Si₄H₈N₂S₂ in C2/c, No. 15, -3% (100) biaxial strain; LDA; calculated Eg: 2.87 eV
ordered Ta₀.₄Nb₀.₆ in I4/mmm, No. 139; HSE06 (remark: without LO-TO splitting); ω_max(Γ): 202 cm-1
LaYNi₄Ga₂ in P6̄m2, No. 187; TPSS; calculated Eg: 0.00 eV
CaLaMn₄Ge₄ in P4/mmm, No. 123; PBEsol; DOS near EF (about ±0.2 eV): 0.684 states/eV per atom; spin polarisation of the electronic states near the Fermi level: -22.63 %; Voigt–Reuss–Hill shear modulus: 57.06 GPa; Young's modulus E in the Hill approximation: 144.0 GPa; second-order elastic constant C11: 156.9 GPa; second-order elastic constant C12: 81.22 GPa
BaSrMg2In6 in C222, -1.5% biaxial strain in the (001) plane; PBEsol; DOS near EF (about ±0.2 eV): 0.303 states/eV per atom; E_strained − E_unstrained: 3.439 meV/atom; mean biaxial stress (tension positive): -1.388 GPa
ordered In₂S₀.₅Se₂.₅ in C2/m, No. 12; r2SCAN-L; calculated Eg: 0.00 eV
Nb₃SnS₅Se₃ in P3m1, No. 156, at 1 GPa; rev-vdW-DF2; average volume per atom: 20.6 A^3/atom
Ni₅Co₂Sn in I4/mmm, No. 139, at 5 GPa; HSE03 (remark: doubtful); average volume per atom: 11.7 A^3/atom